Calculated properties

| Compound | System | Method | Remark | Result |
|---|---|---|---|---|
| atomic Cl adsorbed on bare WC(0001), ending in W | coverage of 1.14 nm⁻² | RPBE | - | shortest Cl-W bond length between adsorbate and surface 2.52 angstrom |
| polar orthorhombic (Pca21) ZrO2 | (101) film at +1% biaxial strain | LDA | not checked against measurements | a lattice parameter 5.215 angstrom; lattice constant b 5.066 angstrom; cell length c 5.035 angstrom |
| interstitial H near the SiO2/Si0.75Ge0.25(110) interface, with the Si0.75Ge0.25 strained to Si | depth 8.5 Å in Si0.75Ge0.25 (interface 2), 2-fold Si coordination for q = +1, 1-fold for q = -1 | HSE06 | one site in one model | total spin magnetisation in charge state +1 0.00 μ_B; shortest bond length of the H atom, to Si, charge state +1 1.595 angstrom; intrinsic atomic orbital charge, H atom, q = +1 -0.12 e |
| the reaction CH3C(CH2)OH* → CH3C(CH)OH* + H* on Ru/Si-terminated CsCl-type RuSi(110) | - | rev-vdW-DF2 | this method missed its lab check | activation energy (Ea) relative to the adsorbed reactant state 0.95 eV; transition-state level on the energy profile, with the gas-phase reactant as zero 0.03 eV |